DFT results

PBEsol predicts that ScGa2F9 in P-3m1 (remark: doubtful: two programs disagree under PBEsol) has a hole effective mass (harmonic mean over directions) of 2.867 m_e, an isotropic Poisson ratio (VRH) of 0.300 and a polycrystalline P-wave velocity of 7.244 km/s.

HISS predicts that Ti3FeRh2 (101) in P4/mmm (11.2 Å thin film) has a workfunction of 3.3 eV.

PBEsol gives Ba4AsSe2 (010) in Cmcm (15.1 Å thin film) a calculated E_g of 0.0 eV.

LDA gives TaRuCo2 in I4/mmm a N(E) within ~0.4 eV of E_F of 1.095 states/eV per atom.

EAM (force field) gives Au8Ag3 (100) in C2/m (13.2 Å thin film) a γ_surf of 1.2 J/m2.

PET-OMAD-S+D3(BJ) (machine-learned potential) predicts that SrCaAuN in Cmcm has a formation enthalpy of -0.9 eV atom⁻¹.

N12 predicts that an antimony dopant on a niobium site (SbNb) (site 3 of 3) in HfNb3CN2 in C2 (1 out of 15) has a N(E) within ~0.4 eV of E_F of 0.415 states/eV per atom.

HSE06 predicts that LiC2HO2 (010) in P-1 (4.7 Å thin film) has a calculated E_g of 4.6 eV.

TASK predicts that Ca2Mg2CuSe5 in Imm2 has a N(E) within ~0.4 eV of E_F of 0.375 states/eV per atom.

HSE06 gives the (100) surface of EuOBr (europium oxybromide) in P4/nmm (9.9 Å thin film) a valence band maximum below the vacuum level of 6.2 eV.

PBEsol gives NbRuRhAl in P4mm a formation enthalpy of -0.6 eV atom⁻¹.

WC gives a rhenium dopant on a zinc site (ReZn) in ilmenite-type zinc metatitanate in R-3 (1 out of 8) a net spin magnetic moment per cell of 1 μB and a max. atomic spin moment m_s of 0.949 μB.

HSE06 gives BaHfP2 in R-3m (remark: doubtful: it includes the strain energy of another functional's geometry) a formation enthalpy of -1.3 eV atom⁻¹.

HSE03 gives PdTl2F6 in Fm-3m a calculated E_g of 3.4 eV.

HSE06 gives the (110) surface of Mn5Fe2Ni3 in Cmmm (9.3 Å film) a N(E) within ~0.2 eV of E_F of 0.134 states/eV per atom, a spin polarisation near the Fermi level of 54.49 % and a max. atomic spin moment m_s of 4.151 μB.

PBEsol gives a nickel dopant on a gold site (NiAu) (14-fold site) in CaY2Au3 in P4/mmm (1 out of 12) a substitutional energy of 1.2 eV.

r2SCAN gives Sc2PBi (11-20) in R3m (5.6 Å thin film) a γ_surf of 1.2 J/m2.

LDA gives purple plague (AuAl2) in Fm-3m a N(E) within ~0.4 eV of E_F of 0.295 states/eV per atom.

rev-vdW-DF2 predicts that a neutral native nitrogen interstitial (N_i) in Mg4Ga2N in I41/amd (28-site supercell, all Δμ = 0 relative to the elemental phases) (remark: doubtful: it includes the strain energy of another functional's geometry) has a defect formation enthalpy ΔH_f of -0.6 eV.

r2SCAN gives a chromium dopant on a zirconium site (CrZr) in cubic perovskite barium zirconate (1 out of 8) a net spin magnetic moment per cell of 2 μB and a max. atomic spin moment m_s of 1.950 μB.

vdW-DF-cx predicts that CaCo6Sb4 in P-6m2 has a N(E) within ~0.4 eV of E_F of 1.010 states/eV per atom, a spin polarisation near the Fermi level of -14.33 % and a max. atomic spin moment m_s of 0.391 μB.

r2SCAN+D3(BJ) gives a freestanding sheet of AsP in P21/m (2 layers thick) a valence band maximum below the vacuum level of 5.5 eV.

LDA predicts that MnCuGa (10-10) in P63/mmc (10.6 Å thin film) has a net magnetization of 1.1 μB per atom.

HSE06 predicts that a neutral W vacancy (site 1 of 2) in W2Mo3AlN6 in P3m1 (48-atom cell) has a N(E) within ~0.4 eV of E_F of 0.353 states/eV per atom.

HISS predicts that the (11-20) surface of Pt2NiAg in R-3m (5.5 Å film) has a calculated E_g of 0.0 eV.

HSEsol gives a neutral Ni-on-P antisite in CeNi2P2 in I4/mmm (25-atom cell) (remark: doubtful: the average over energy may be far from the value at the Fermi level itself, and can even change the other way) a N(E) within ~0.4 eV of E_F of 0.403 states/eV per atom.

PBEsol predicts that a neutral In vacancy (site 2 of 2) in YSc2In3N6 in P4/mmm (48-atom cell) (remark: doubtful: the moment doesn't fit the electron count, so bands are partly filled on this k-mesh) has a net spin magnetic moment per cell of 1.437 μB and a max. atomic spin moment m_s of 0.142 μB.

TPSS gives RbAgH2Br4 (100) in I222 (9.2 Å thin film) a valence band maximum below the vacuum level of 5.4 eV.

PBEsol predicts that Hf2CSe in R3m has a lowest optical phonon frequency at Γ (imaginary shown as negative) of 138.8 1/cm.

PET-OMAD-S (machine-learned potential) predicts that Ti3Sb (111) in Pm-3m (4.7 Å thin film) has a γ_surf of 1.4 J/m2.

HSE06 predicts that PbCO2Cl (110) in C2/m (12.4 Å thin film) has a γ_surf of 0.1 J/m2.

TASK gives NaTl2CrCl6 (11-20) in P-3m1 (13.8 Å thin film) a net magnetization of 0.3 μB per atom.